Simulation summary

ScZrRuAg (#99) / PET-OMat-S (machine-learned potential) / volume per atom 18.8 Å^3/atom
Ti4AlN3 (P63/mmc), Ca substituting for Ti (3-fold site), 12.5% Ca / MS1 (remark: doubtful: the moment doesn't fit the electron count, so bands are partly filled on this k-mesh) / total magnetic moment per cell 0.728 μ_B / highest spin magnetic moment among all atomic sites 0.204 μ_B
α-quartz SiO$_2$ (#154), iron substitutional on silicon, 1 out of 9 / revTPSS (remark: doubtful: it includes the strain energy of another functional's geometry) / substitution energy 6.79 eV
LiH$_3$Se$_2$O$_6$ (#7) / TASK / theoretical maximum bandgap in the neighbourhood of the Fermi energy 5.712 eV / theoretical occupied-unoccupied gap 5.712 eV; vs experiment: optical gap = 4.9 eV (single crystal, 298 K, approximate value, optical absorption edge)
PdAu, (100) film, about 9 Å thick ({0001} on the underlying hexagonal axes) / PBEsol / theoretical E$_g$ 0.00 eV
Fe$_2$CoPt (#119) / PBEsol (remark: without LO-TO splitting) / highest phonon wavenumber at q = 0 (without LO–TO splitting) 285 cm-1
VTeSe$_4$ (#2), 2D sheet, thickness 1 layer / r2SCAN+rVV10 / ionization potential 5.19 eV
SnGeSe$_2$ (#14) / r2SCAN+rVV10 / formation energy per atom -0.34 eV per atom
In$_4$Al$_4$PNAs$_6$ (#121) / PBEsol / formation energy per atom -0.25 eV per atom
Sr$_2$Bi$_2$O$_5$ (#62), titanium substitutional on bismuth (site 2 of 2), 1 out of 8 / r2SCAN / substitution energy -3.99 eV
VCr$_5$ (#65), neutral chromium-site vacancy (next to 4 Cr and 4 V), 24 atoms/cell / r2SCAN / mean outward relaxation of the nearest neighbours around the defect -0.039 Å / maximum host-atom displacement Δr$_{max}$ 0.062 Å
La$_2$Pt$_3$AgGe$_4$ (#21), gallium substitutional on germanium (site 3 of 3), 1 out of 12 / optB88-vdW (remark: doubtful: it includes the strain energy of another functional's geometry) / substitution energy -0.06 eV
Hf2ZrNi4Si4 (Immm) / r2SCAN / Debye temperature from elastic constants 516.7 K
Ni$_2$Fe$_2$Co$_2$Pd (#6) / PBEsol / mean bond length at the Co site for 12-fold coordination 2.526 Å / mean bond length at the Pd site for 12-fold coordination 2.548 Å
TaNb2, (001) film, about 10 Å thick, with V for the outermost Nb / HSE12 / theoretical E$_g$ 0.00 eV
SnGe4S2Se3 (R3m), (11-20) surface, 7.8 Å film / HSE06 (remark: doubtful: the cells may differ in a second way, such as a distortion that only some of them made, so their differences needn't come from the stated change) / theoretical E$_g$ 1.31 eV
B8 AlP, boron substitutional on aluminum, 1 out of 18 / PBEsol / substitution energy 2.34 eV
rutile NiF$_2$ (#136), chlorine substitutional on fluorine, 1 out of 16 / BEEF-vdW (remark: doubtful: it includes the strain energy of another functional's geometry) / substitution energy 2.31 eV
ZrSHBr (#160), 2D sheet, 4-layer-thick film / HSE06+D3(BJ) (remark: doubtful: the run may have ended in a false, metastable or unconverged electronic or spin state) / electron affinity 6.76 eV
Ca2Ir2GaAl (C2/c), (001) surface, 6.2 Å film / MACE-MPA-0 (machine-learned potential) / surface energy γ 0.99 J m⁻²
Ba$_2$Sb$_2$AsP$_3$ (#1) / LAK / density of states within about 0.4 eV of the Fermi energy 0.045 states/eV per atom
Ti2Mo2Rh (I4/mmm), (110) surface, 4.4 Å film / BEEF-vdW / WF 4.42 eV
AgAuLiPO$_4$ (#82) / PBEsol (remark: doubtful: the cell and its end members may not have kept one structure) / ΔE$_{mix}$ vs. I$\bar{4}$ Ag$_2$LiPO$_4$ and I$\bar{4}$ Au$_2$LiPO$_4$ 2.863 meV/atom
BaSr2Si3O9 (R3m) / PBEsol+D3 (remark: doubtful: it includes the strain energy of another functional's geometry) / formation energy per atom -3.16 eV per atom